DFT results

crystal; symmetry; functional; remark; bulk modulus [GPa]; experiment
MgZn5O6; P31m; PBEsol; -; 142; -
RuIrCo3; Cm; PET-OMat-S (machine-learned potential); -; 152; -
TaTi3Zn2Si2; Fmm2; MACE-MPA-0 (machine-learned potential); -; 154; -
Zr5ScVTe2; Amm2; PET-MAD-S 1.6 (machine-learned potential); -; 98; -
zinc-blende GaP; F-43m; PBE+D4; -; 86; bulk modulus 90 GPa (zincblende, 300 K)
TaNbN2; P-6; MACE-MPA-0 (machine-learned potential); -; 339; -
Ni3Al4; C2/m; MEAM (force field); doubtful: it relaxed to a cell whose proportions differ from the given one's by over 8%; 142; -
W3Mn; R-3m; MACE-MPA-0 (machine-learned potential); -; 277; -